{"formula": "tetragonal ordered Ge₀.₁Si₀.₉", "sg": "I-4, No. 82", "case": "(001) in-plane biaxial strain of -0.8%", "xc": "GLLB-SC", "calculated band gap [eV]": 0.87}
{"formula": "Na2H3CO4F", "sg": "P21/m", "case": "-2% biaxial strain in the (010) plane", "xc": "DFT (PBEsol)", "volume [Å³ per atom]": 9.5}
{"formula": "Cd3Hg2Zn2Te7", "sg": "R3m", "xc": "Stillinger-Weber (force field)", "volume [Å³ per atom]": 32.1}
{"formula": "orthorhombic ordered W₀.₅Mo₀.₅O₃", "sg": "Imma, No. 74", "case": "at a pressure of 2 GPa", "xc": "r2SCAN meta-GGA", "calculated band gap [eV]": 0.49}